Computed values

With PET-MAD-S 1.6 (machine-learned potential), we obtain for Al1 Cu2 Ga1 Te4 (I4̄) ((1+1) SL) an atomic volume of 27 Å³/atom.